DFT results

HSE gives the point defect Cd_Si in 4H-silicon carbide (in its lowest form at each charge) (remark: not checked against measurements) a formation energy change ΔE_form at the VBM for defect charge -2 and a -1.5% hydrostatic change in cell volume of 255 meV, a formation energy change ΔE_form at the VBM for defect charge -2 and a +1.5% hydrostatic change in cell volume of -250 meV, a change in defect formation energy at -2% biaxial strain in the (001) plane for charge state -2, with the Fermi level at the VBM of 436 meV, a change in defect formation energy at +2% biaxial strain in the (001) plane for charge state -2, with the Fermi level at the VBM of -790 meV, a change in defect formation energy at -1% strain under uniaxial stress along [100] for charge state -2, most favorable orientation, Fermi level at the VBM of -19 meV and a change in defect formation energy at +1% strain under uniaxial stress along [100] for charge state -2, most favorable orientation, Fermi level at the VBM of -195 meV. HSE gives B on Ga's site next to interstitial F in wurtzite GaN (space group P63mc) (in its lowest form at each charge) (remark: not checked against measurements) a change in defect formation energy at -1.5% volumetric strain under hydrostatic deformation, charge state 0 of 11 meV, a change in defect formation energy at +1.5% volumetric strain under hydrostatic deformation, charge state 0 of -14 meV, an E_form(ε_biax = -2%) − E_form(ε_biax = 0), (001) plane, q = 0 of 187 meV, an E_form(ε_biax = +2%) − E_form(ε_biax = 0), (001) plane, q = 0 of -235 meV, a formation energy at -1% strain under [100] uniaxial stress relative to the unstrained crystal, charge state 0, energetically most favourable orientation of -104 meV and a formation energy at +1% strain under [100] uniaxial stress relative to the unstrained crystal, charge state 0, energetically most favourable orientation of -110 meV. HSE predicts that F_O–Fᵢ in alpha-quartz silica (in its lowest form at each charge) (remark: not checked against measurements) has a change in defect formation energy at -1.5% volumetric strain under hydrostatic deformation, charge state 0 of 103 meV, a change in defect formation energy at +1.5% volumetric strain under hydrostatic deformation, charge state 0 of -97 meV, an E_form(ε_biax = -2%) − E_form(ε_biax = 0), (001) plane, q = 0 of 278 meV, an E_form(ε_biax = +2%) − E_form(ε_biax = 0), (001) plane, q = 0 of -235 meV, a formation energy at -1% strain under [100] uniaxial stress relative to the unstrained crystal, charge state 0, energetically most favourable orientation of 35 meV and a formation energy at +1% strain under [100] uniaxial stress relative to the unstrained crystal, charge state 0, energetically most favourable orientation of -83 meV. HSE gives interstitial Co in alpha-Al2O3 (space group R-3c) (in its lowest form at each charge) (remark: the supercell may bias an open shell's anisotropy; not checked against measurements) a formation energy change ΔE_form at the VBM for defect charge +2 and a -1.5% hydrostatic change in cell volume of 301 meV, a formation energy change ΔE_form at the VBM for defect charge +2 and a +1.5% hydrostatic change in cell volume of -291 meV, a change in defect formation energy at -2% biaxial strain in the (001) plane for charge state +2, with the Fermi level at the VBM of 465 meV, a change in defect formation energy at +2% biaxial strain in the (001) plane for charge state +2, with the Fermi level at the VBM of 15 meV, a formation energy relative to the unstrained crystal at -1% strain under [100] uniaxial stress, charge +2, Fermi energy at the valence band edge of 78 meV and a formation energy relative to the unstrained crystal at +1% strain under [100] uniaxial stress, charge +2, Fermi energy at the valence band edge of 4 meV. HSE predicts that the point defect Zn_C in cubic diamond (carbon) (in its lowest form at each charge) has a formation energy change ΔE_form at the VBM for defect charge -1 and a -1.5% hydrostatic change in cell volume of 452 meV, a formation energy change ΔE_form at the VBM for defect charge -1 and a +1.5% hydrostatic change in cell volume of -443 meV, a ΔEf at -2% biaxial strain in the (001) plane, lowest-energy defect orientation, q = -1, EF = E_VBM of 810 meV, a ΔEf at +2% biaxial strain in the (001) plane, lowest-energy defect orientation, q = -1, EF = E_VBM of -1446 meV, a change in defect formation energy at -1% strain under uniaxial stress along [110] for charge state -1, most favorable orientation, Fermi level at the VBM of 130 meV and a change in defect formation energy at +1% strain under uniaxial stress along [110] for charge state -1, most favorable orientation, Fermi level at the VBM of -363 meV. HSE gives the point defect Li_Be in wurtzite beryllium oxide (space group P6₃mc) (in its lowest form at each charge) (remark: not checked against measurements) a formation energy change ΔE_form at the VBM for defect charge +1 and a -1.5% hydrostatic change in cell volume of 138 meV, a formation energy change ΔE_form at the VBM for defect charge +1 and a +1.5% hydrostatic change in cell volume of -142 meV, a change in defect formation energy at -2% biaxial strain in the (001) plane for charge state +1, with the Fermi level at the VBM of 340 meV, a change in defect formation energy at +2% biaxial strain in the (001) plane for charge state +1, with the Fermi level at the VBM of -301 meV, a change in defect formation energy at -1% strain under uniaxial stress along [100] for charge state +1, most favorable orientation, Fermi level at the VBM of 39 meV and a change in defect formation energy at +1% strain under uniaxial stress along [100] for charge state +1, most favorable orientation, Fermi level at the VBM of -78 meV. HSE gives Mg on Al's site next to a vacancy of N in wurtzite AlN (space group P63mc) (in its lowest form at each charge) (remark: not checked against measurements) a formation energy change ΔE_form at the VBM for defect charge +2 and a -1.5% hydrostatic change in cell volume of 221 meV, a formation energy change ΔE_form at the VBM for defect charge +2 and a +1.5% hydrostatic change in cell volume of -224 meV, a change in defect formation energy at -2% biaxial strain in the (001) plane for charge state +2, with the Fermi level at the VBM of 145 meV, a change in defect formation energy at +2% biaxial strain in the (001) plane for charge state +2, with the Fermi level at the VBM of -227 meV, a change in defect formation energy at -1% strain under uniaxial stress along [100] for charge state +2, most favorable orientation, Fermi level at the VBM of 11 meV and a change in defect formation energy at +1% strain under uniaxial stress along [100] for charge state +2, most favorable orientation, Fermi level at the VBM of -51 meV. HSE predicts that the point defect Fe_Zr in monoclinic zirconia (space group P2₁/c) (in its lowest form at each charge) (remark: the supercell may bias an open shell's anisotropy; not checked against measurements) has a formation energy change ΔE_form at the VBM for defect charge -1 and a -1.5% hydrostatic change in cell volume of -36 meV, a formation energy change ΔE_form at the VBM for defect charge -1 and a +1.5% hydrostatic change in cell volume of 50 meV, a change in defect formation energy at -2% biaxial strain in the (001) plane for charge state -1, with the Fermi level at the VBM of -62 meV, a change in defect formation energy at +2% biaxial strain in the (001) plane for charge state -1, with the Fermi level at the VBM of 62 meV, a formation energy relative to the unstrained crystal at -1% strain under [100] uniaxial stress, charge -1, Fermi energy at the valence band edge of 20 meV and a formation energy relative to the unstrained crystal at +1% strain under [100] uniaxial stress, charge -1, Fermi energy at the valence band edge of -17 meV.